DFT results

[DFT (r2SCAN)] ZrV₂NiSi₂ in No. 166: theoretical band gap Eg = 0.00 eV
[PBEsol0] Cd₂Zn₂SeTe₃ in No. 115: theoretical band gap Eg = 2.19 eV
[evGW@r2SCAN] C₆H₄F₈N₂O₆ in No. 2, +1.6% biaxial (100) strain at constant perpendicular cell length: theoretical band gap Eg = 10.52 eV
[hybrid DFT (HSE06)] Ba₃NbFe₂S₉ in No. 164, pressurized to 1 GPa: theoretical band gap Eg = 0.00 eV